DFT results

Crystal; Symmetry; Theory; ΔHf [eV atom⁻¹]
ZnBi2ZrO6; R3; SevenNet-0 (machine-learned potential); -1.88